DFT results

rock salt boron nitride by DFT-PBEsol => Hill shear modulus 342.6 GPa, E_Hill 800.1 GPa, C11 577.2 GPa, C12 313.1 GPa, C44 634.7 GPa [expt.: BN (cubic, F-43m): shear modulus 405 GPa (polycrystal, 298 K); BN (phase not stated): Young's modulus 83 GPa (ceramic, hot pressed, about 5% porosity)]
intermetallic Cu2Co3Pt (No. 65) by revPBE => net magnetic moment μ 0.86 μ_B/atom